crystal & case & theory & remark & shortest Cu-Cu bond distance [angstrom] & longest Cu-Cu bond distance [angstrom] & surface–adsorbate Cu–Br bond length [angstrom] \\
\hline
clean Cu(111) surface & surface Cu atom (bonded to 9 Cu, and to Br of the adsorbate; level with the adsorbate-free surface's top heavy atom; one of 3 alike) beside reacted SiH2Br2 (split into BrH2Si (on Cu) and Br (on Cu)), adsorbed at an areal density of 1.14/nm² & r2SCAN+rVV10 & other products may be lower & 2.48 & 2.59 & 2.53 \\